DFT results

| compound | case | theory | remark | imaginary vibrational frequency of C in the fixed host, lowest of three modes [cm^-1] | partial-Hessian vibrational frequency (only the C atom displaced, middle of three modes) [cm^-1] | highest of the three C vibrational frequencies with host atoms fixed [cm^-1] |
|---|---|---|---|---|---|---|
| additional C atom in a-Ti<sub>35</sub>Si<sub>22</sub>N<sub>43</sub> | in one cell, at the highest saddle of the easiest endless path, with nearby atoms Si 1.77, Ti 1.94, Ti 1.98 Å away | r²SCAN | a learned potential made the glass | 94 | 523 | 905 |